DFT results

Formula; Space group; Case; Method; Result
CrGe; P213; +1% biaxial strain in the (001) plane; HISS; "electronic DOS in a window of about ±0.2 eV centered on the Fermi energy 0.378 states/eV per atom; spin polarization near EF -6.51 %; largest on-site spin moment 3.919 Bohr magnetons"
ordered GaP0.5Sb0.5; P3m1; -1% uniaxial strain along [1-100]; r2SCAN; "electronic DOS in a window of about ±0.2 eV centered on the Fermi energy 0.023 states/eV per atom; E(ε) − E(0) 0.818 meV/atom; uniaxial stress σ (positive in tension) -1.092 GPa"
IrPtSm; Imma; -; r2SCAN; "electronic DOS in a window of about ±0.2 eV centered on the Fermi energy 1.375 states/eV per atom; spin polarization near EF 71.26 %; largest on-site spin moment 5.540 Bohr magnetons"
TaAu3Zn2; P4/mmm; -; PBEsol; "electronic DOS in a window of about ±0.2 eV centered on the Fermi energy 0.346 states/eV per atom; orientationally averaged unscreened plasma frequency 6.766 eV; ab-plane unscreened plasma frequency 7.470 eV; intraband plasma frequency ωp (E ∥ c) 5.072 eV; orientation-averaged ρλ product 9.813 10⁻¹⁶ Ω m²; ρ0λ within the basal plane 8.081 10⁻¹⁶ Ω m²"
AgAuPdSr; I-4m2; -; HSE12s; "electronic DOS in a window of about ±0.2 eV centered on the Fermi energy 0.231 states/eV per atom; average vF 9.758 10⁵ m/s"
LaNiPtZn; R3m; -; r2SCAN+SOC; "electronic DOS in a window of about ±0.2 eV centered on the Fermi energy 0.502 states/eV per atom; average vF 4.155 10⁵ m/s"
C2InPdTi4; P-6m2; -; MS-B86bl; electronic DOS in a window of about ±0.2 eV centered on the Fermi energy 0.674 states/eV per atom
Ag3Cu; I4/mmm; -; PBEsol; "electronic DOS in a window of about ±0.2 eV centered on the Fermi energy 0.278 states/eV per atom; average vF 12.46 10⁵ m/s; isotropic shear modulus μ (Hill approximation) 33.06 GPa; VRH-averaged elastic modulus E 91.32 GPa; elastic stiffness constant C11 146.2 GPa; elastic stiffness constant C12 123.8 GPa"